Formula & Space group & Method & Result \\
\hline
InGaIr2S6 & Fdd2 & HSE06 & calculated smallest direct gap 2.04 eV \\
KCl$_{2}$ & C2/m & HSE06 & calculated smallest direct gap 3.76 eV \\
Co$_{2}$Al$_{3}$V$_{5}$O$_{20}$ & Cmcm & r2SCANh & calculated smallest direct gap 3.44 eV; ρ$_{calc}$ 4.04 g/cc \\
ZnMo$_{2}$Re$_{2}$S$_{8}$ & Imm2 & HSE06 & calculated smallest direct gap 2.05 eV \\